Simulation summary

compound; symmetry; system; theory; remark; result
BaTiO3; P4mm, No. 99; tetragonal perovskite, shear loading on (010) toward [101] with all other stresses fully relaxed; DFT (r2SCAN); "in r2SCAN the structure is unstable, or nearly so, even before it's strained; the structure may change to another form before the highest stress"; "volume change (at 15.8% shear strain) 6.6 %; volume change (at 17.5% shear strain) 8.1 %; volume change (at 19.2% shear strain) 10.0 %; volume change (at 21% shear strain) 11.6 %; volume change (at 24.5% shear strain) 14.2 %; volume change (at 28% shear strain) 16.1 %"
CoSi; P2_13, No. 198; B20 structure, relaxed shear on (001) along [100]; DFT (r2SCAN); -; "volume change (at 1.4% shear strain) 0.0 %; volume change (at 3.5% shear strain) 0.1 %; volume change (at 7% shear strain) 0.3 %; volume change (at 10.5% shear strain) 0.5 %; volume change (at 14% shear strain) 1.0 %; volume change (at 17.5% shear strain) 1.5 %"
RuSi; Pm-3m, No. 221; sheared along [001] on the (110) plane with hydrostatic pressure held at 8 GPa, remaining stresses relaxed, stress and strain referenced to the hydrostatically compressed crystal; DFT (r2SCAN); past the first instability in r2SCAN; "volume change (at 14% shear strain) 1.5 %; volume change (at 17.5% shear strain) 2.3 %; volume change (at 21% shear strain) 3.1 %; volume change (at 24.5% shear strain) 4.0 %; volume change (at 28% shear strain) 5.0 %; volume change (at 31.5% shear strain) 6.0 %"
Mo; Im-3m; ordered alloy with Pb on 1 of 16 Mo sites, neutral Mo15Pb cell of symmetry Pm-3m, in tension along [100], other stresses relaxed; DFT (r2SCAN); -; "volume change (at 15% tensile strain) 4.4 %; volume change (at 17.5% tensile strain) 4.6 %"
PtAl2; Fm-3m, No. 225; fluorite structure, (110)[1-10] shear, other stress components relaxed; DFT (r2SCAN); past the first instability in r2SCAN; "volume change (at 35% shear strain) -0.2 %; volume change (at 38.5% shear strain) 0.0 %; volume change (at 42% shear strain) 0.5 %; volume change (at 42.9% shear strain) 0.8 %"
NbN; Fm-3m, No. 225; under equibiaxial tensile strain in the (110) plane, relaxed along the normal; DFT (r2SCAN); in r2SCAN the structure is unstable, or nearly so, even before it's strained; "volume change (at 8% biaxial strain) 8.1 %; volume change (at 10% biaxial strain) 10.0 %; volume change (at 12% biaxial strain) 12.6 %; volume change (at 14% biaxial strain) 15.6 %; volume change (at 16% biaxial strain) 18.8 %; volume change (at 18% biaxial strain) 22.3 %"
CoAl; Pm-3m; under a constant hydrostatic pressure of 4 GPa, in tension along [100], other stresses relaxed, stress and strain counted from the hydrostatic state; DFT (r2SCAN); "run without spin, though a magnetic state lies lower at the highest stress; past the first instability in r2SCAN"; "volume change (at 42.5% tensile strain) 15.3 %; volume change (at 45% tensile strain) 16.6 %; volume change (at 47.5% tensile strain) 18.1 %; volume change (at 50% tensile strain) 19.4 %; volume change (at 52.5% tensile strain) 20.9 %; volume change (at 55% tensile strain) 22.2 %"
Mo3Si; Pm-3n, No. 223; Cr3Si-type, (001)[110] shear, other stress components relaxed; DFT (r2SCAN); -; "volume change (at 21% shear strain) 1.8 %; volume change (at 24.5% shear strain) 2.4 %; volume change (at 28% shear strain) 3.1 %; volume change (at 31.5% shear strain) 4.0 %; volume change (at 35% shear strain) 5.1 %"
TiSi2; Cmcm, No. 63; C49 structure, axes a < c < b, shear on (010) along [100], all other stresses relaxed; DFT (r2SCAN); past the first instability in r2SCAN; "volume change (at 21% shear strain) 4.9 %; volume change (at 22.8% shear strain) 5.5 %; volume change (at 24.5% shear strain) 6.0 %"
NiAl3; Pnma, No. 62; cementite structure with lattice parameters c < a < b, uniaxial tensile stress in the [100] direction, transverse stresses relaxed; DFT (r2SCAN); -; volume change (at 15% tensile strain) 6.3 %
Os; P6_3/mmc, No. 194; fully relaxed (0001)[2-1-10] shear deformation; DFT (r2SCAN); past the first instability in r2SCAN; "volume change (at 10.5% shear strain) 0.7 %; volume change (at 12.2% shear strain) 0.9 %; volume change (at 14% shear strain) 1.1 %; volume change (at 15.6% shear strain) 1.3 %; volume change (at 17.5% shear strain) 1.6 %; volume change (at 21% shear strain) 2.1 %"
BaF2; Fm-3m, No. 225; cubic fluorite phase, [110] tensile loading, zero lateral and shear stresses; DFT (r2SCAN); past the first instability in r2SCAN; "volume change (at 17.5% tensile strain) 8.7 %; volume change (at 20% tensile strain) 10.4 %; volume change (at 22.5% tensile strain) 12.2 %; volume change (at 25% tensile strain) 14.1 %; volume change (at 27.5% tensile strain) 16.1 %; volume change (at 30% tensile strain) 18.2 %"
HfN; Fm-3m; in tension along [110], other stresses relaxed; DFT (r2SCAN); -; "volume change (at 15% tensile strain) 7.3 %; volume change (at 17.5% tensile strain) 8.7 %"